Crystal  Space group  Functional  Bulk modulus [GPa]
TiTa3Si2  Fmm2  HSEsol  222
LiAgIn2Se2S2  C2  HSE12s  43
SrAu2Cd  R-3m  PBEsol  53
LuSc3S4F4  I4mm  PBEsol  126
Rb2SiH6  Fm-3m  AM05  17
Sc3GaAl2N6  P3m1  PBEsol  165
MgHfGa2  P4/mmm  PET-OMAD-S (machine-learned potential)  80
Sn2TeSe4S2  C2  rVV10  32